Computed values

Compound, Symmetry, System, Theory, Result
β-MoSi2, P6222, "Pd substituting for Si, 1 in 18", r2SCAN+D3(BJ)-ATM, ΔE_sub 1.12 eV
Bi6AuPd(11-20) surface, R-3, 3.5 Å thick film, HSE06, calculated bandgap 0.00 eV
Sr4Sb2O(100) surface, I4mm, 4.9 Å thick film, r2SCAN, surface energy σ 0.62 J m-2
CoMn(100) surface, Pmma, 7.8 Å thick film, LDA, work function Φ 5.56 eV
Hg3CdTe4, Pmn2_1, "point defect I_Te (site 2 of 3), substitution level 1/16", HSE06, ΔE_sub 0.32 eV
Mg4Ba4As3PO2, Amm2, -, HSE06, calculated bandgap 0.94 eV
GaRhSb, F-43m, "point defect Va_Sb⁰, cell size N_atoms = 24", r2SCAN, "near-Fermi-level density of states (DOS, window half-width ≈ 0.4 eV) 0.472 states/eV per atom"
TaW3, Immm, "(100) surface, 9.5 Å film", PBEsol, work function Φ 4.28 eV